DFT results

Task: estimate the PET-OMAD-S (machine-learned potential) result for B2PSb in R3m.
Answer: cell volume per atom 14.6 Å^3/atom

Task: estimate the DFT-LDA result for BaAg2SiS2Te2 in C2.
Answer: cell volume per atom 25.1 Å^3/atom

Task: estimate the DFT (PBEsol) result for MoNb2HfC4 in P2/m.
Answer: calculated energy gap 0.00 eV

Q: What does PET-OMat-S (machine-learned potential) give for Ga2Na2Se3Te in C2?
A: The lowest optical-branch frequency at the BZ center (negative for an imaginary mode) is 43.85 1/cm.

Q: What does DFT-LDA give for SnTe2 in P-3m1 (remark: doubtful)?
A: The average electron speed at the Fermi level is 9.161 10⁵ m/s.

Q: What does MS0 give for In2NiSc3 in P4/mmm?
A: The magnetization M is 0.03 μB/atom.

Q: What does HSEsol give for Ta2MgC in R-3m?
A: The cell volume per atom is 15.4 Å^3/atom.

Task: estimate the DFT-LDA result for CrCoN2 in P63mc (in the CoMoN2 lattice).
Answer: near-Fermi-level density of states (DOS, window half-width ≈ 0.2 eV) 1.299 states/eV per atom, spin polarization near the Fermi level -52.72 % and highest spin moment of any atom 1.759 Bohr magnetons